Sr4Sn3O10 (I4/mmm) by DFT-r2SCAN -> total magnetic moment per atom 0.00 μB per atom
cubic aluminum zirconium selenide (AlZr₄Se₈) (F4̄3m) by r2SCAN+rVV10 -> total magnetic moment per atom 0.00 μB per atom
Cu2Ta4O11 (P2/c) by r2SCAN+U -> total magnetic moment per atom 0.00 μB per atom
orthorhombic Y₃Te₂Se₂ (Cmmm) by r2SCAN+rVV10 -> total magnetic moment per atom 0.00 μB per atom
orthorhombic rubidium copper hafnium sulfide (RbCuHfS₃) (Cmcm) by r2SCAN+rVV10 -> total magnetic moment per atom 0.00 μB per atom
tetragonal zinc cobalt sulfide (ZnCoS₂) (I4̄2d) by DFT-r2SCAN -> total magnetic moment per atom 0.00 μB per atom
monoclinic magnesium iron arsenide (MgFe₂As₂) (P2/c) by DFT-r2SCAN -> total magnetic moment per atom 0.00 μB per atom
MoNS (P63/mmc) by r2SCAN+rVV10 -> total magnetic moment per atom 0.00 μB per atom
trigonal PdPt₂Ga₆ intermetallic (P3̄m1) by DFT-r2SCAN -> total magnetic moment per atom 0.00 μB per atom
Cu2HgSnTe4 (I-42m) by DFT-r2SCAN -> total magnetic moment per atom 0.00 μB per atom
cubic Zr₃TiNi₂ intermetallic (Fd3̄m) by DFT-r2SCAN (remark: the magnetic order is undecided) -> total magnetic moment per atom 0.09 μB per atom
trigonal Cu₃Li₂K₂Ge₂C₆ (P3̄m1) by DFT-PBEsol -> total magnetic moment per atom 0.00 μB per atom